Simulation summary

hexagonal Zr5NiSb3 (P63/mcm), crystal structure from r2SCAN
functional: r2SCAN + Boltzmann transport with a constant mean free path
remark: not checked against measurements
[ρ(B) − ρ(0)]/ρ(0) (orbital, B ⊥ J, mean of three axes, Bλ = 100 T nm): 3.5 %
[ρ(B) − ρ(0)]/ρ(0) (orbital, B ⊥ J, mean of three axes, Bλ = 1000 T nm): 89 %
longitudinal orbital MR (three-axis average, field × mean free path = 100 T nm): 1.7 %
longitudinal orbital MR (three-axis average, field × mean free path = 1000 T nm): 23 %

orthorhombic HfNiGe (Pnma), geometry optimized at the r²SCAN level, axis convention b < a < c
functional: LAK + Boltzmann transport with a constant mean free path
remark: not checked against measurements
[ρ(B) − ρ(0)]/ρ(0) (orbital, B ⊥ J, mean of three axes, Bλ = 100 T nm): 3.9 %
[ρ(B) − ρ(0)]/ρ(0) (orbital, B ⊥ J, mean of three axes, Bλ = 1000 T nm): 130 %
longitudinal orbital MR (three-axis average, field × mean free path = 100 T nm): 0.96 %
longitudinal orbital MR (three-axis average, field × mean free path = 1000 T nm): 12 %

hexagonal La7Pd3 (P63mc), crystal structure from r2SCAN
functional: r2SCAN + Boltzmann transport with a constant mean free path
remark: not checked against measurements
[ρ(B) − ρ(0)]/ρ(0) (orbital, B ⊥ J, mean of three axes, Bλ = 100 T nm): 5.0 %
[ρ(B) − ρ(0)]/ρ(0) (orbital, B ⊥ J, mean of three axes, Bλ = 1000 T nm): 130 %
longitudinal orbital MR (three-axis average, field × mean free path = 100 T nm): 2.3 %
longitudinal orbital MR (three-axis average, field × mean free path = 1000 T nm): 39 %

tetragonal Li4RhH4 (I4/m), crystal structure from r2SCAN
functional: HSE06 + Boltzmann transport with a constant mean free path
remark: not checked against measurements
[ρ(B) − ρ(0)]/ρ(0) (orbital, B ⊥ J, mean of three axes, Bλ = 100 T nm): 0.25 %
[ρ(B) − ρ(0)]/ρ(0) (orbital, B ⊥ J, mean of three axes, Bλ = 1000 T nm): 11 %
longitudinal orbital MR (three-axis average, field × mean free path = 100 T nm): 0.13 %
longitudinal orbital MR (three-axis average, field × mean free path = 1000 T nm): 6.1 %

bcc barium, crystal structure from r2SCAN
functional: r2SCAN + SOC + Boltzmann transport with a constant mean free path
remark: not checked against measurements; the structure isn't fully relaxed
[ρ(B) − ρ(0)]/ρ(0) (orbital, B ⊥ J, mean of three axes, Bλ = 100 T nm): 0.48 %
[ρ(B) − ρ(0)]/ρ(0) (orbital, B ⊥ J, mean of three axes, Bλ = 1000 T nm): 30 %
longitudinal orbital MR (three-axis average, field × mean free path = 100 T nm): 0.34 %
longitudinal orbital MR (three-axis average, field × mean free path = 1000 T nm): 17 %

C14 SrMg2 (P63/mmc), r2SCAN structure
functional: LAK + Boltzmann transport with a constant mean free path
remark: not checked against measurements
[ρ(B) − ρ(0)]/ρ(0) (orbital, B ⊥ J, mean of three axes, Bλ = 100 T nm): 5.2 %
[ρ(B) − ρ(0)]/ρ(0) (orbital, B ⊥ J, mean of three axes, Bλ = 1000 T nm): 100 %
longitudinal orbital MR (three-axis average, field × mean free path = 100 T nm): 2.1 %
longitudinal orbital MR (three-axis average, field × mean free path = 1000 T nm): 24 %

Mo2As3 (C2/m), r2SCAN structure, axes b < c < a
functional: PBEsol + Boltzmann transport with a constant mean free path
remark: not checked against measurements
[ρ(B) − ρ(0)]/ρ(0) (orbital, B ⊥ J, mean of three axes, Bλ = 100 T nm): 2.4 %
[ρ(B) − ρ(0)]/ρ(0) (orbital, B ⊥ J, mean of three axes, Bλ = 1000 T nm): 73 %
longitudinal orbital MR (three-axis average, field × mean free path = 100 T nm): 1.1 %
longitudinal orbital MR (three-axis average, field × mean free path = 1000 T nm): 25 %

CaNi4Sn2 (I4/mcm), r2SCAN structure
functional: LAK + Boltzmann transport with a constant mean free path
remark: not checked against measurements
[ρ(B) − ρ(0)]/ρ(0) (orbital, B ⊥ J, mean of three axes, Bλ = 100 T nm): 3.4 %
[ρ(B) − ρ(0)]/ρ(0) (orbital, B ⊥ J, mean of three axes, Bλ = 1000 T nm): 55 %
longitudinal orbital MR (three-axis average, field × mean free path = 100 T nm): 1.6 %
longitudinal orbital MR (three-axis average, field × mean free path = 1000 T nm): 25 %

tetragonal YRh2Si2 (I4/mmm), crystal structure from r2SCAN
functional: LAK + Boltzmann transport with a constant mean free path
remark: not checked against measurements
[ρ(B) − ρ(0)]/ρ(0) (orbital, B ⊥ J, mean of three axes, Bλ = 100 T nm): 0.78 %
[ρ(B) − ρ(0)]/ρ(0) (orbital, B ⊥ J, mean of three axes, Bλ = 1000 T nm): 20 %
longitudinal orbital MR (three-axis average, field × mean free path = 100 T nm): 0.39 %
longitudinal orbital MR (three-axis average, field × mean free path = 1000 T nm): 12 %

orthorhombic CaRhIn4 (Pmma), r2SCAN-relaxed structure, b < c < a
functional: PBEsol + Boltzmann transport with a constant mean free path
remark: not checked against measurements
[ρ(B) − ρ(0)]/ρ(0) (orbital, B ⊥ J, mean of three axes, Bλ = 100 T nm): 1.5 %
[ρ(B) − ρ(0)]/ρ(0) (orbital, B ⊥ J, mean of three axes, Bλ = 1000 T nm): 42 %
longitudinal orbital MR (three-axis average, field × mean free path = 100 T nm): 0.60 %
longitudinal orbital MR (three-axis average, field × mean free path = 1000 T nm): 10 %

tetragonal Pt3Al (P4/mbm), crystal structure from r2SCAN
functional: LAK + Boltzmann transport with a constant mean free path
remark: not checked against measurements
[ρ(B) − ρ(0)]/ρ(0) (orbital, B ⊥ J, mean of three axes, Bλ = 100 T nm): 2.7 %
[ρ(B) − ρ(0)]/ρ(0) (orbital, B ⊥ J, mean of three axes, Bλ = 1000 T nm): 56 %
longitudinal orbital MR (three-axis average, field × mean free path = 100 T nm): 1.5 %
longitudinal orbital MR (three-axis average, field × mean free path = 1000 T nm): 23 %

tetragonal Pd5AlI2 (I4/mmm), crystal structure from r2SCAN
functional: r2SCAN + Boltzmann transport with a constant mean free path
remark: not checked against measurements; without dispersion, so weakly bound layers or chains may lie too far apart
[ρ(B) − ρ(0)]/ρ(0) (orbital, B ⊥ J, mean of three axes, Bλ = 100 T nm): 1.0 %
[ρ(B) − ρ(0)]/ρ(0) (orbital, B ⊥ J, mean of three axes, Bλ = 1000 T nm): 40 %
longitudinal orbital MR (three-axis average, field × mean free path = 100 T nm): 0.25 %
longitudinal orbital MR (three-axis average, field × mean free path = 1000 T nm): 8.1 %

hexagonal yttrium disilicide (YSi2) (P6/mmm), crystal structure from r2SCAN
functional: PBEsol + Boltzmann transport with a constant mean free path
remark: not checked against measurements; the lattice has imaginary phonons at 295 K in one or more functionals
[ρ(B) − ρ(0)]/ρ(0) (orbital, B ⊥ J, mean of three axes, Bλ = 100 T nm): 1.2 %
[ρ(B) − ρ(0)]/ρ(0) (orbital, B ⊥ J, mean of three axes, Bλ = 1000 T nm): 36 %
longitudinal orbital MR (three-axis average, field × mean free path = 100 T nm): 0.87 %
longitudinal orbital MR (three-axis average, field × mean free path = 1000 T nm): 20 %

cubic nickel hydride (NiH) (Fm-3m), crystal structure from r2SCAN
functional: HSE06 + Boltzmann transport with a constant mean free path
remark: not checked against measurements
[ρ(B) − ρ(0)]/ρ(0) (orbital, B ⊥ J, mean of three axes, Bλ = 100 T nm): 0.033 %
[ρ(B) − ρ(0)]/ρ(0) (orbital, B ⊥ J, mean of three axes, Bλ = 1000 T nm): 2.6 %
longitudinal orbital MR (three-axis average, field × mean free path = 100 T nm): 0.077 %
longitudinal orbital MR (three-axis average, field × mean free path = 1000 T nm): 7.0 %

orthorhombic Ta3B4 (Immm), structure optimized with r2SCAN, axes chosen so that c > b > a
functional: LAK + Boltzmann transport with a constant mean free path
remark: not checked against measurements
[ρ(B) − ρ(0)]/ρ(0) (orbital, B ⊥ J, mean of three axes, Bλ = 100 T nm): 1.8 %
[ρ(B) − ρ(0)]/ρ(0) (orbital, B ⊥ J, mean of three axes, Bλ = 1000 T nm): 40 %
longitudinal orbital MR (three-axis average, field × mean free path = 100 T nm): 0.89 %
longitudinal orbital MR (three-axis average, field × mean free path = 1000 T nm): 17 %

cubic niobium monoxide (NbO) (Pm-3m), crystal structure from r2SCAN
functional: HSE06 + Boltzmann transport with a constant mean free path
remark: not checked against measurements
[ρ(B) − ρ(0)]/ρ(0) (orbital, B ⊥ J, mean of three axes, Bλ = 100 T nm): 1.2 %
[ρ(B) − ρ(0)]/ρ(0) (orbital, B ⊥ J, mean of three axes, Bλ = 1000 T nm): 28 %
longitudinal orbital MR (three-axis average, field × mean free path = 100 T nm): 0.87 %
longitudinal orbital MR (three-axis average, field × mean free path = 1000 T nm): 20 %